{"formula": "europium(II) carbonate", "sg": "R3m", "xc": "HSE", "theoretical E_g [eV]": 2.72}